* Zr$_3$TiVN$_5$ (010) surface (space group No. 44), 6.7 Å slab: MACE-MPA-0 (machine-learned potential) (remark: not the ground state) surface energy 1.39 J/m²
* TaV$_3$Ga$_2$C$_2$ (11-20) surface (space group No. 156), 4.4 Å slab: HSE06 (remark: doubtful: it includes the strain energy of another functional's geometry) surface energy 2.56 J/m²
* Cd$_2$Hg$_2$STe$_3$ (010) surface (space group No. 8), 11.2 Å slab: r2SCAN surface energy 0.20 J/m²
* Bi$_2$S$_2$Se (100) surface (space group No. 71), 12.2 Å slab: PBEsol (remark: doubtful: the cells may differ in a second way, such as a distortion that only some of them made, so their differences needn't come from the stated change) surface energy 0.35 J/m²
* La3Rh2In3 (space group C2/m), (010) surface, 9.6 Å film: PET-OMAD-S (machine-learned potential) surface energy 1.05 J/m²
* Sr$_2$FeAuO$_6$ (11-20) surface (space group No. 148), 5.6 Å slab: MACE-MPA-0 (machine-learned potential) (remark: not the ground state) surface energy 0.56 J/m²
* BaSrSi (100) surface (space group No. 62), 4.2 Å slab: BLYP surface energy 0.32 J/m²
* NbPdGa (space group I4mm), (110) surface, 12.3 Å film: optB86b-vdW (remark: doubtful: it includes the strain energy of another functional's geometry) surface energy 1.97 J/m²
* Pd7Cu4Ga (space group P-3m1), (10-10) surface, 11.0 Å film: rev-vdW-DF2 (remark: doubtful: it includes the strain energy of another functional's geometry) surface energy 1.75 J/m²
* HfCo$_6$Si$_6$ (10-11) surface (space group No. 191), 11.0 Å slab: PBEsol surface energy 2.33 J/m²
* MgLaGa$_2$Al (100) surface (space group No. 119), 8.6 Å slab: PBEsol surface energy 1.19 J/m²
* Ag2GaBS4 (space group I-4), (100) surface, 11.0 Å film: HSE06 surface energy 0.67 J/m²
* SrMg$_4$ (110) surface (space group No. 87), 15.2 Å slab: r2SCAN+SOC (remark: doubtful: it includes the strain energy of another functional's geometry) surface energy 0.68 J/m²
* V$_2$CSn MAX phase (11-20) surface, 7.7 Å slab: HSE06 (remark: doubtful: it includes the strain energy of another functional's geometry) surface energy 2.04 J/m²
* TaNb$_2$VN$_4$ (11-20) surface (space group No. 187), 5.8 Å slab: MACE-MPA-0 (machine-learned potential) surface energy 2.16 J/m²
* K$_2$LiGaAs$_2$ (110) surface (space group No. 64), 4.8 Å slab: optB88-vdW (remark: doubtful: it includes the strain energy of another functional's geometry) surface energy 0.52 J/m²
* Ti$_2$NbCo$_3$ (001) surface (space group No. 74), 11.7 Å slab: HSE06 (remark: doubtful: it includes the strain energy of another functional's geometry) surface energy 2.71 J/m²
* CaIr$_2$SiGe (100) surface (space group No. 129), 6.2 Å slab: PBEsol surface energy 1.50 J/m²
* In$_2$PAs (110) surface (space group No. 31), 8.2 Å slab: optB86b-vdW (remark: doubtful: it includes the strain energy of another functional's geometry) surface energy 0.81 J/m²
* Ti4NiBi2 (space group I4/mcm), (100) surface, 10.5 Å film: PBEsol surface energy 1.50 J/m²
* Zr$_2$CrZn (110) surface (space group No. 123), 9.2 Å slab: r2SCAN+SOC (remark: doubtful: the reference from which the result counts may be unsound) surface energy 1.32 J/m²
* D022 MoNi$_3$ (100) surface, 3.5 Å slab: HSE06 (remark: doubtful: it includes the strain energy of another functional's geometry) surface energy 2.71 J/m²
* GaAl$_3$As$_2$Sb$_2$ (11-20) surface (space group No. 156), 4.2 Å slab: PBEsol surface energy 0.50 J/m²
* Mg$_2$ZnO$_3$ (010) surface (space group No. 65), 12.7 Å slab: HSE06 surface energy 0.83 J/m²
* Al2O3 (space group C2/c), (010) surface, 11.5 Å film: r2SCAN surface energy 1.81 J/m²; vs measured: Al2O3 (phase not stated): mean surface energy 0.905 J/m² (polycrystal)
* Ti5Te4 (space group I4/m), (101) surface, 10.3 Å film: PET-OMat-S (machine-learned potential) surface energy 1.02 J/m²
* Ti$_5$Ni$_3$ (110) surface (space group No. 123), 8.4 Å slab: HISS (remark: doubtful: it includes the strain energy of another functional's geometry) surface energy 1.95 J/m²
* Y2NiZnO6 (space group R-3), (11-20) surface, 8.1 Å film: vdW-DF2 (remark: doubtful: it includes the strain energy of another functional's geometry) surface energy 0.98 J/m²
* Pb$_3$Sn$_2$SeTe$_4$ (100) surface (space group No. 139), 8.9 Å slab: MACE-MPA-0 (machine-learned potential) surface energy 0.17 J/m²
* scandium nickel borocarbide (ScNi$_2$B$_2$C) (space group No. 139), (100) face, 10.0 Å slab: HSE06 (remark: doubtful: it includes the strain energy of another functional's geometry) surface energy 2.46 J/m²
* Pd$_3$AgTe (010) surface (space group No. 11), 4.7 Å slab: WC (remark: doubtful: it includes the strain energy of another functional's geometry) surface energy 1.03 J/m²
* Y3CoAl3Sn2 (space group P-62m), (10-10) surface, 18.6 Å film: MACE-MPA-0 (machine-learned potential) surface energy 0.98 J/m²